compound	system	functional	longest Si-H bond length within the adsorbate [Å]	Si-Si bond length within the adsorbate [Å]
Si2H6* on Ni–Si-terminated NiSi(111) with 1.9 preadsorbed Cp groups per nm²	surface cell area 1.54 nm²	rev-vdW-DF2	1.50	2.35